Computed values

Crystal	Space group	Case	Theory	Remark	Surface energy σ [J/m^2]
SrSnS2F	P4/nmm	(100) surface, 5.8 Å film	HSE06	doubtful: it includes the strain energy of another functional's geometry	0.5
orthorhombic MgSrBaAs2(010) surface	Cmc2_1, orthorhombic	17.3 Å thick	r²SCAN+SOC	doubtful: it includes the strain energy of another functional's geometry	0.7
monoclinic MnCaF6(100) surface	C2/m, monoclinic	3.9 Å thick	HSE06	-	0.4
orthorhombic NiHfSc(001) surface	Pnma, orthorhombic	11.4 Å thick	r²SCAN	-	1.8
orthorhombic AlCe(110) surface	Cmcm, orthorhombic	20.2 Å thick	CHGNet 0.3.0 (machine-learned potential)	-	0.7
rhombohedral Bi2Sn4P(10-11) surface	R-3m, rhombohedral	11.0 Å thick	r²SCAN	-	0.4
half-Heusler PdMgSb(110) surface	F-43m, cubic	19.9 Å thick	PBEsol	-	1.0
monoclinic AuKBr3(100) surface	C2/m, monoclinic	16.2 Å thick	HSE06	doubtful: it includes the strain energy of another functional's geometry	0.1
orthorhombic HgS(100) surface	Pmmn, orthorhombic	8.4 Å thick	PET-OMat-S (machine-learned potential)	-	0.1
orthorhombic MoW6Ta5(001) surface	Immm, orthorhombic	20.3 Å thick	SevenNet-0 (machine-learned potential)	-	3.2
tetragonal Zr4CN3(110) surface	P4/mmm, tetragonal	9.2 Å thick	HSEsol	doubtful: it includes the strain energy of another functional's geometry	1.7
monoclinic Al3Mn2Si2(010) surface	Cm, monoclinic	4.5 Å thick	r²SCAN	doubtful: the cell isn't fully relaxed	1.5
TaV2W3	P4/mmm	(101) surface, 11.8 Å film	r²SCAN-L	doubtful: it includes the strain energy of another functional's geometry	3.1
hexagonal InAuSc(10-10) surface	P6_3/mmc, hexagonal	16.5 Å thick	LDA	doubtful: it includes the strain energy of another functional's geometry	1.6
trigonal WTaN(10-10) surface	P31m, trigonal	9.0 Å thick	MACE-MPA-0 (machine-learned potential)	-	2.2
GeSiN2O	Cc	(010) surface, 5.6 Å film	MS1	doubtful: it includes the strain energy of another functional's geometry	1.9
monoclinic Hg2SnCs2Te4(010) surface	C2/m, monoclinic	7.0 Å thick	HSE06	-	0.1
cubic Ca8PN4(001) surface	F-43m, cubic	5.2 Å thick	HSE06	doubtful: it includes the strain energy of another functional's geometry	0.5
tetragonal CdPb4S5(100) surface	I4/m, tetragonal	9.2 Å thick	HSE06	-	0.3
AuInSb	P3m1	(11-20) surface, 8.1 Å film	LDA	doubtful: it includes the strain energy of another functional's geometry	0.9
LiBaAlF6	P312	(11-20) surface, 7.7 Å film	SCAN+rVV10	doubtful: it includes the strain energy of another functional's geometry	0.8
tetragonal Al4InN5(100) surface	I-4, tetragonal	7.1 Å thick	PET-OMat-S (machine-learned potential)	-	3.1
orthorhombic NiCu2O3(010) surface	Pmmn, orthorhombic	4.7 Å thick	MACE-MPA-0 (machine-learned potential)	not the ground state	1.1
monoclinic Cu5Rh(010) surface	C2/m, monoclinic	3.6 Å thick	GAM	doubtful: it includes the strain energy of another functional's geometry	1.6